bixbyite In2O3 in Ia-3, N on O's site next to a vacancy of In, on the In site with 6 O neighbours at a mean 2.19 Å, net spin 1 μB at charge +3 and 0 μB at charge +2
functional: HSE06
remark: it has rearranged away from the named sites; one charge is never the lowest (negative U); the same atoms are lower as another defect; the host also self-traps holes; from an extrapolated curve; such barriers missed their lab check, and real ones can be far lower
Marcus barrier for hole capture in charge state +2: 0.14 eV

orthorhombic (Pca2_1) ZrO2(001) ferroelectric capacitor with B-terminated ZrB2(0001) electrodes at zero bias, 8 cation planes thick, AlB2-type ZrB2 strained to fit the film, abrupt single-domain model, polarization counted from cubic fluorite
functional: PBEsol with a finer k-mesh on r2SCAN+rVV10 geometries
remark: the same calculation in r2SCAN+rVV10 missed its lab check; includes any change in the interface's bonding
Δφ_Bn on switching P from pointing toward the electrode to pointing away from it: -0.47 eV

solid Pr(C5H4SiMe3)3 (C5H4SiMe3 has SMILES C[Si](C)(C)c1cc[cH-]c1), molecular crystal, space group Pbca, 8 formula units per primitive cell
functional: r2SCAN+rVV10//rev-vdW-DF2
remark: the same calculation in rev-vdW-DF2 missed its lab check on differences between like compounds
electronic sublimation energy (no vibrational corrections): 148.5 kJ/mol
sublimation enthalpy at 298 K, estimated as the static lattice energy magnitude minus 2RT: 143.6 kJ/mol

2×1 reconstructed Si0.5Ge0.5(100) surface, each dimer atom bearing one H, with O added at a density of 6.5 per square nanometre, recoil ejection of O from the surface, kick along the outward normal to the O atom, which has 1 O-Ge and 1 O-Si bonds to the surface and lies 1.23 Å below the highest atom, 1.22 nm² cell at 0 K, one trajectory after a recoil of 11.4 eV
functional: r2SCAN molecular dynamics
normal component of the O kinetic energy after 66.72 fs: 0.25 eV
normal component of the O kinetic energy after 98.32 fs: 0.17 eV

8-formula-unit BaTiO3 perovskite supercell with 4 La substituted for Ba and 4 Al for Ti, one quasi-random cell, stress-free, space group Cc, pseudocubic axes a ≤ b ≤ c, single domain at 0 K and fixed strain
functional: PBEsol
remark: the same calculation in r2SCAN+rVV10 missed its lab check; a very soft mode makes the permittivity uncertain along one axis
minimum eigenvalue of the total (electronic + ionic) dielectric tensor: 58.9
intermediate principal static dielectric constant: 68.6
static dielectric constant κ along the highest-permittivity principal axis: 117

tetragonal rutile tin dioxide, N_O-Al_Sn complex, charge -1, spin 1/2, about C2v symmetry, nucleus: Sn with 6 O at 2.04 to 2.07 Å, 4.78 Å from the atom with the most spin
functional: PBEsol on HSE06 geometries
remark: the isotropic part lacks core polarization
Fermi contact term of the ¹¹⁹Sn hyperfine interaction: 52.4 MHz
axial component b of the tin-119 hyperfine tensor (A∥ = A_iso + 2b): 0.79 MHz

HfZrO4 in Pc, Al on Zr's site next to Y on Zr's site, an ordered alloy, in its lowest form at each charge
functional: HSE06
remark: the pair may not be bound; not checked against measurements
relaxation volume ΔV_rel of the -2 charge state, Fermi energy at the valence band edge: 4.5 Å³
relaxation volume at charge -2, Fermi level at the bottom of the conduction band: 1.0 Å³
formation energy shift per percent of tensile biaxial (001) strain, q = -2, at E_F = E_V: -76 meV/%
first derivative of the defect formation energy with respect to tensile strain, [100] uniaxial stress, q = -2, Fermi level pinned at the top of the valence band: -10 meV/%

dissociation of adsorbed CH3CH2I into adsorbed C2H5 and I on Mo(110) with 2.3 preadsorbed Cp ligands per nm², 1.75 nm² cell
functional: r2SCAN+rVV10//rev-vdW-DF2
remark: the same calculation in rev-vdW-DF2 missed its lab check on clean surfaces' barriers; any barrier to entering the layer is left out
E_TS relative to the gas-phase reactant: -1.15 eV

Ir-Al compound IrAl3 in #194, Na3As-type structure, in shear on (0001) along [-12-10], other stresses relaxed
functional: r2SCAN
interatomic distance of the most elongated Ir-Al neighbor pair at 0% applied shear strain: 2.793 Å
interatomic distance of the most elongated Ir-Al neighbor pair at 1.4% applied shear strain: 2.809 Å
interatomic distance of the most elongated Ir-Al neighbor pair at 3.5% applied shear strain: 2.834 Å
interatomic distance of the most elongated Ir-Al neighbor pair at 7% applied shear strain: 2.881 Å
interatomic distance of the most elongated Ir-Al neighbor pair at 10.5% applied shear strain: 2.934 Å
interatomic distance of the most elongated Ir-Al neighbor pair at 14% applied shear strain: 2.991 Å

gallium nitride (GaN), Sc_Ga-Ca_Ga complex, charge 0, spin 1/2, about C1 symmetry, nucleus: Sc with 4 N at 2.01 to 2.08 Å, part of the defect, 4.9 Å from the atom with the most spin
functional: PBEsol on HSE06 geometries
site spin magnetisation (Voronoi-cell integration): 0.001 electrons

pristine TiN(100), one impact of a neutral 25 eV Cl atom, incident along the normal, aimed at a point 0.1 Å from the highest Ti atom, on a line that passes 0.10 Å from Ti 0.2 Å below the top and 0.10 Å from N 2.2 Å below the top, slab at 0 K, at the moment of the greatest force on the projectile
functional: PBEsol on r2SCAN geometries
remark: not checked against measurements; one trajectory, not a mean
E_pot relative to the resting slab plus the isolated projectile: 15.60 eV

amorphous oxide of Ga and Zn in the atomic ratio 2:1, O atom (bonded to 2 Ga and 2 Zn at 1.81 to 2.31 Å), defect-free, quenched sample 3
functional: r2SCAN with semicore states
remark: such values missed their lab check; a learned potential made the glass
¹⁷O C_Q: 3.86 MHz

elementary step CH3C(CH2)N* → CH3C(CH)N* + H* on the Al/Cu-terminated θ-CuAl2(101) surface
functional: harmonic transition-state theory on rev-vdW-DF2
remark: this method missed its lab check on barriers; the surface itself rearranges
log10 k_f(200 °C) in s⁻¹: 3.3
log10 k_f(300 °C) in s⁻¹: 5.0
log10 k_f(400 °C) in s⁻¹: 6.1
log10 of the reverse reaction rate per site in s⁻¹ at unit coverages and 300 °C: 3.1

transition state of the gas-phase ligand exchange NiCl2 + Si(CH3)3(N(CH3)2) → Ni(N(CH3)2)Cl + SiCl(CH3)3, triplet path
functional: ωB97X-D3(BJ)
interatomic distance R(Ni-Cl) of the cleaving bond: 2.31 Å
bond order (Mayer) of the Ni–Cl bond undergoing cleavage: 0.50
interatomic distance R(Si-N) of the cleaving bond: 2.35 Å
bond order (Mayer) of the Si–N bond undergoing cleavage: 0.34
distance between the Ni and N atoms of the bond being made: 1.88 Å
Mayer bond order of the developing nickel–nitrogen bond: 0.73

reaction H2* → 2 H* on Ni-terminated δ-Ni2Si(100) (axes b < a < c) precovered with 5.7 Cl per nm², 1.05 nm² cell
functional: harmonic transition-state theory on optB88-vdW//rev-vdW-DF2
remark: the same calculation in rev-vdW-DF2 missed its lab check on clean surfaces' barriers; the barrier may be too high, as the path starts above the reactants' lowest state
log10 k_f(200 °C) in s⁻¹: 8.4
log10 k_f(300 °C) in s⁻¹: 9.2
log10 k_f(400 °C) in s⁻¹: 9.7
log10 of the reverse reaction rate per site in s⁻¹ at unit coverages and 300 °C: 9.4
log10 of the reactive uptake coefficient at 300 °C, excluding site blocking by the layer: -1.6

zinc-blende GaAs in F-43m, Se on As's site next to interstitial H, charge +1, spin 1/2, about C3v symmetry, nucleus: As with 4 Ga at 2.44 to 2.45 Å, 8.56 Å from the atom with the most spin, mean of 3 alike
functional: r2SCAN on HSE06 geometries
remark: this charge is never the stable one
C_Q(⁷⁵As): -6.54 MHz
site spin magnetisation (Voronoi-cell integration): 0.013 electrons